DFT results

[r²SCAN] MnYb2Se4 in I4_1/amd (remark: 4f moments left out): DOS near E_F (about ±0.4 eV) = 0.001 states/eV per atom, largest local spin magnetic moment μ_spin = 4.430 μ_B